crystal	method	remark	result
I-42d MgGeP2(001) on P-4m2 AlGaAs2(001) [zincblende (100)]	r2SCAN+rVV10 with dielectric-dependent hybrid r2SCAN band edges	not checked against measurements	valence band offset ΔEv (positive if lower in AlGaAs2) -0.44 eV; conduction band offset ΔEc (positive if lower in AlGaAs2) -0.03 eV
NbRh3(110)/TiS3(10-1)	r2SCAN+rVV10	this method failed a lab check: work of separation	work per unit area to separate the interface into two free surfaces 2.96 J/m^2
amorphous SiZrO4 on Si	r2SCAN with hybrid band edges	a learned potential made the glass; this method failed its lab check	conduction band offset (SiZrO4 minus Si) 1.685 eV; valence band offset (barrier for holes from Si into SiZrO4) 4.507 eV
NbIr deposited on Si(111)	r2SCAN	-	interfacial energy -0.08 J/m^2